amorphous mixed oxide of indium, gallium and zinc in the atomic proportions 1:3:2, In atom (bonded to 4 O and 1 H; to 5 O without the defect; 1.99 Å from the defect) at an O vacancy holding two H (charge +2; as one H on metal and a hydroxyl; the missing O was bonded to 2 In, 1 Ga and 1 Zn; nearest metals Ga at 1.7 Å, In at 2.2 Å, Zn at 2.6 Å, In at 2.7 Å and Ga at 3.7 Å) by HSE06 on r2SCAN geometries (remark: such values missed their lab check, which had only other elements; a learned potential made the glass) → C_Q (e²qQ/h) of ¹¹⁵In -326 MHz
the gas-phase dissociative ionization e⁻ + SnF4(thf) → SnF4⁺ + THF + 2 e⁻, thf: tetrahydrofuran by ωB97M-V//ωB97X-D3(BJ) (remark: not checked against measurements) → 0 K thermochemical limit for the reaction 15.10 eV
interstitial Sr solute atom in organically modified silicate glass (SiCOH) with two methyl groups to every three Si, charge +1, Fermi level at mid-gap, mean over cells' lowest sites by r2SCAN+rVV10 on r2SCAN geometries (remark: not checked against measurements; the glass is a bond-switching model) → formation energy in the Sr-rich limit (bulk Sr reference) -0.66 eV, incorporation energy relative to an isolated Sr atom -2.64 eV
rock-salt TaC (Fm-3m), r2SCAN structure by HSE → average Fermi velocity 11.6 ×10⁵ m/s
an O vacancy with added 2 H near the interface of amorphous Al2O3 on bixbyite In2O3(001), 0.1 Å into the amorphous Al2O3 from interface 1 by r²SCAN (remark: one site in one model; shallow levels aren't counted; the passivant doesn't stay bonded at the defect; the defect moves or rebonds away from this site; includes a wider rearrangement of the stack) → stable charge state across the band gap of bixbyite In2O3 4 e
the gas-phase reaction RhCp(CO)(py) → RhCp(py) + CO, py: pyridine by a collision-limit estimate on ωB97M(2)//PBE0-D3(BJ) (remark: not checked against measurements) → maximum possible log10 k∞ at 200 °C, k∞ in s⁻¹ 4.4, maximum possible log10 k∞ at 300 °C, k∞ in s⁻¹ 6.7, maximum possible log10 k∞ at 400 °C, k∞ in s⁻¹ 8.3
gas-phase ion-pair process e + N2H2 → NH⁺ + NH⁻ + e, parent molecule: diazene by CCSD(T)//ωB97X-D3(BJ) (remark: not checked against measurements; a ground state's spin is unsure; spin-contaminated) → 0 K thermochemical limit for the reaction 18.35 eV
ReAl6 (Cmcm, No. 63), Re vacancy by r2SCAN + defect scattering theory (remark: not checked against measurements; only the initial slope, as a whole at.% may add far less) → isotropic average of the dilute-limit defect resistivity per at.% 86.3 μΩ cm per at.%, dρ_0,a/dc (c → 0) 146 μΩ cm per at.%, dilute-limit defect resistivity per at.% for current along b 48.2 μΩ cm per at.%, Δρ_0,c per at.% in the dilute limit 64.5 μΩ cm per at.%
monoclinic HfO2, N-Sr pair (N_O–Sr_Hf), charge +3, at a 3-fold site of O, C1 symmetry, atom: the defect's N, with 2 O, 2 Hf and 1 Sr as neighbours by r²SCAN → single-atom spring constant k_max along the stiffest direction with all other atoms clamped 58.1 eV/Å², intermediate principal value of the onsite force-constant tensor Φ_ii (all other atoms clamped) 44.6 eV/Å², smallest eigenvalue of the on-site force-constant matrix with all other atoms held fixed 9.57 eV/Å²
AlAu (P21/m, No. 11), 0.2 at.% excess Au, cell with β = 92° by RPBE + dilute-defect thermodynamics (remark: the same calculation in r2SCAN missed its lab check on diffusion in compounds) → E_a,eff(V_Al, ∥b, 300 °C), formation + migration 0.73 eV, apparent activation energy for b-axis diffusion at 300 °C, Au interstitial mechanism, formation plus migration 1.47 eV
gas-phase dissociative ionization e⁻ + BMe(AsH3) → B(AsH3) + CH3⁺ + 2 e⁻ by B2GP-PLYP-D3(BJ)//ωB97X-D3(BJ) (remark: not checked against measurements; a ground state's spin is unsure) → 0 K thermochemical limit for the reaction 13.47 eV
Ir(C2H5)F5(ads) → IrF5(ads) + C2H5(ads) on mixed-terminated (Al/Ir) IrAl(110) by harmonic transition-state theory on rev-vdW-DF2 (remark: this method missed its lab check on barriers; only an estimate, as no saddle converged) → log10 of the forward rate constant in s⁻¹ at 200 °C 6.4, log10 of the forward rate constant in s⁻¹ at 300 °C 7.8, log10 of the forward rate constant in s⁻¹ at 400 °C 8.7, log10(k_rev/s⁻¹) at 300 °C, per site at unit coverages -2.1